Calculated properties

Task: estimate the HSE06 on r2SCAN+rVV10 geometries result for the 180° domain wall on (110) in tetragonal BaTiO3 (at -0.5% biaxial strain across the polar axis) (remark: not checked against measurements; the cell's two walls may interact).
Answer: domain-wall energy 8.1 mJ/m²

Q: What does r2SCAN on r2SCAN+rVV10 geometries give for the 180° domain wall on (21-30) in wurtzite Al0.917Sc0.083N (an IDB* with a kink every 2½ cells, whose step moves those kinks, one random arrangement of 216 sites) (remark: not checked against measurements)?
A: The domain-wall energy is 247 mJ/m².

Q: What does r2SCAN+rVV10 give for the 180° domain wall parallel to (11-20) in InN (wurtzite, P6_3mc) (the armchair inversion boundary) (remark: not checked against measurements; one structure has almost no gap)?
A: The domain-wall energy is 262.3 mJ/m² and the ΔE‡ for a one-step displacement of the whole domain wall, per wall area is 204.9 mJ/m².

Task: estimate the r2SCAN+rVV10 result for the 180° domain wall parallel to (31-40) in CuBr (wurtzite, P6_3mc) (an IDB* with a kink every 3½ cells, whose step moves those kinks, at -3% biaxial strain across the polar axis) (remark: not checked against measurements; the cell's two walls may interact).
Answer: domain-wall energy -67.6 mJ/m²

Task: estimate the r2SCAN+rVV10 result for a 180° domain wall on the (100) plane of Pca2_1 ZrO2 (with the tetragonal pattern kept and the polar layers in register, strained across the polar axis by -1.5% along a and 0% along b) (remark: not checked against measurements).
Answer: domain-wall energy 208.1 mJ/m², barrier for the whole wall to move one step, with oxygen staying in its cation tetrahedron 53.0 mJ/m², polarisation jump ΔP across the wall, oxygen not leaving its cation tetrahedron 112.0 μC/cm² and expansion normal to the domain wall 1 pm

Q: What does LDA on r2SCAN+rVV10 geometries give for the 180° domain wall on (010) in polar orthorhombic (Pca21) Hf0.5Zr0.5O2 (with the tetragonal pattern kept and the polar layers in register, cations ordered in planes that alternate along c, at +1% biaxial strain across the polar axis) (remark: not checked against measurements)?
A: The domain-wall energy is 362.1 mJ/m² and the barrier for the whole wall to move one step, with oxygen staying in its cation tetrahedron is 43.1 mJ/m².

Task: estimate the DFT-r2SCAN result for the 180° domain wall parallel to (10-10) in MgS (wurtzite, P6_3mc) (the zigzag inversion boundary IDB*) (remark: not checked against measurements).
Answer: domain-wall energy 82.7 mJ/m², ΔE‡ for a one-step displacement of the whole domain wall, per wall area 190.2 mJ/m² and polarization difference across the domain wall 108.9 μC/cm²

Task: estimate the r2SCAN+rVV10 result for the 180° domain wall on (100) in tetragonal PbTiO3 (held at its room-temperature lattice) (remark: not checked against measurements).
Answer: domain-wall energy 187.8 mJ/m², ΔE‡ for a one-step displacement of the whole domain wall, per wall area 94.4 mJ/m², polarization difference across the domain wall 183.5 μC/cm², expansion normal to the domain wall -1 pm and largest Bloch-like polar displacement in the wall 0.240 Å

Task: estimate the r2SCAN on r2SCAN+rVV10 geometries result for the 180° domain wall parallel to (10-10) in Al0.926Sc0.037B0.037N (wurtzite, P6_3mc) (the zigzag inversion boundary IDB*, one random arrangement of 216 sites) (remark: not checked against measurements).
Answer: domain-wall energy 230 mJ/m² and mean areal energy barrier for flat-wall motion over one step 521 mJ/m²

Q: What does r2SCAN+rVV10 give for the 180° domain wall on (11-20) in wurtzite AlN (the armchair inversion boundary, at -1% biaxial strain across the polar axis) (remark: not checked against measurements)?
A: The domain-wall energy is 314.5 mJ/m², the ΔE‡ for a one-step displacement of the whole domain wall, per wall area is 338.4 mJ/m², the field needed to eliminate the energy barrier to moving the whole wall at 0 K is 30 MV/cm and the polarization difference across the domain wall is 279.4 μC/cm².

Q: What does r2SCAN+rVV10 give for the 180° domain wall parallel to (11-20) in Al0.917Gd0.083N (wurtzite, P6_3mc) (the armchair inversion boundary, one random arrangement of 240 sites) (remark: not checked against measurements)?
A: The domain-wall energy is 247 mJ/m² and the mean areal energy barrier for flat-wall motion over one step is 277 mJ/m².

Q: What does HSE06 on r2SCAN+rVV10 geometries give for the 180° domain wall parallel to (10-10) in Al0.917Yb0.083N (wurtzite, P6_3mc) (the zigzag inversion boundary IDB*, one random arrangement of 216 sites) (remark: not checked against measurements)?
A: The domain-wall energy is 190 mJ/m² and the mean areal energy barrier for flat-wall motion over one step is 524 mJ/m².

Q: What does LDA on r2SCAN+rVV10 geometries give for the 180° domain wall on (21-30) in wurtzite Al0.250Ga0.750N (an IDB* with a kink every 2½ cells, whose step moves those kinks, one random arrangement of 216 sites) (remark: not checked against measurements)?
A: The domain-wall energy is 370 mJ/m².

Task: estimate the r2SCAN+rVV10 result for the 180° domain wall parallel to (10-10) in Al0.667Y0.333N (wurtzite, P6_3mc) (the zigzag inversion boundary IDB*, one random arrangement of 216 sites) (remark: not checked against measurements).
Answer: domain-wall energy 131 mJ/m² and mean areal energy barrier for flat-wall motion over one step 358 mJ/m²

Q: What does PBEsol on r2SCAN+rVV10 geometries give for the 180° domain wall parallel to (10-10) in Al0.500Mg0.250Zr0.250N (wurtzite, P6_3mc) (the zigzag inversion boundary IDB*, one random arrangement of 216 sites) (remark: not checked against measurements)?
A: The domain-wall energy is 134 mJ/m² and the mean areal energy barrier for flat-wall motion over one step is 201 mJ/m².

Task: estimate the DFT-PBEsol result for a 180° domain wall on the (100) plane of Pca2_1 HfO2 (with the tetragonal pattern kept and the polar layers shifted by half a cell, at -2% biaxial strain across the polar axis) (remark: not checked against measurements).
Answer: domain-wall energy 555 mJ/m², barrier for the whole wall to move one step, with oxygen staying in its cation tetrahedron 6.6 mJ/m² and polarisation jump ΔP across the wall, oxygen not leaving its cation tetrahedron 120.9 μC/cm²

Task: estimate the r2SCAN on r2SCAN+rVV10 geometries result for the 180° domain wall on (010) in polar orthorhombic (Pca21) Hf0.911Si0.089O2 (with the tetragonal pattern reversed and the polar layers in register, which is locally Pbca, one random arrangement of 168 sites) (remark: not checked against measurements).
Answer: domain-wall energy 35 mJ/m²

Q: What does r2SCAN on r2SCAN+rVV10 geometries give for the 180° domain wall on (010) in polar orthorhombic (Pca21) Zr0.929Ce0.071O2 (with the tetragonal pattern reversed and the polar layers in register, which is locally Pbca, one random arrangement of 168 sites) (remark: not checked against measurements)?
A: The domain-wall energy is -11 mJ/m² and the mean barrier for the wall to move one step, held flat (with oxygen crossing the cation plane) is 222 mJ/m².

Task: estimate the LDA on r2SCAN+rVV10 geometries result for the 180° domain wall parallel to (11-20) in BN (wurtzite, P6_3mc) (the armchair inversion boundary, at +2% biaxial strain across the polar axis) (remark: not checked against measurements).
Answer: domain-wall energy 906.2 mJ/m² and ΔE‡ for a one-step displacement of the whole domain wall, per wall area 953.9 mJ/m²

Q: What does LDA on r2SCAN+rVV10 geometries give for the 180° domain wall parallel to (11-20) in Al0.833B0.167N (wurtzite, P6_3mc) (the armchair inversion boundary, one random arrangement of 240 sites) (remark: not checked against measurements)?
A: The domain-wall energy is 342 mJ/m² and the mean areal energy barrier for flat-wall motion over one step is 276 mJ/m².

Q: What does r2SCAN+rVV10 give for the 180° domain wall parallel to (21-30) in Al0.917B0.083N (wurtzite, P6_3mc) (an IDB* with a kink every 2½ cells, whose step moves those kinks, one random arrangement of 216 sites) (remark: not checked against measurements)?
A: The domain-wall energy is 273 mJ/m².

Q: What does r2SCAN on r2SCAN+rVV10 geometries give for the 180° domain wall on (10-10) in wurtzite Al0.500Ga0.500N (the zigzag inversion boundary IDB*, one random arrangement of 216 sites) (remark: not checked against measurements)?
A: The domain-wall energy is 293 mJ/m² and the mean areal energy barrier for flat-wall motion over one step is 552 mJ/m².

Q: What does r2SCAN on r2SCAN+rVV10 geometries give for the 180° domain wall parallel to (10-10) in Ga0.870Sc0.130N (wurtzite, P6_3mc) (the zigzag inversion boundary IDB*, one random arrangement of 216 sites) (remark: not checked against measurements)?
A: The domain-wall energy is 260 mJ/m² and the mean areal energy barrier for flat-wall motion over one step is 498 mJ/m².

Task: estimate the DFT-r2SCAN result for the 180° domain wall parallel to (21-30) in ZnO (wurtzite, P6_3mc) (an IDB* with a kink every 2½ cells, whose step moves those kinks, at -1% biaxial strain across the polar axis) (remark: not checked against measurements).
Answer: domain-wall energy 201.9 mJ/m², ΔE‡ for a one-step displacement of the whole domain wall, per wall area 100.2 mJ/m² and polarization difference across the domain wall 178.0 μC/cm²